Simulation summary

1. TaCu$_{2}$Zn$_{3}$(110) surface in P4/mmm, No. 123, t$_{film}$ = 8.0 Å: PBEsol work function 4.48 eV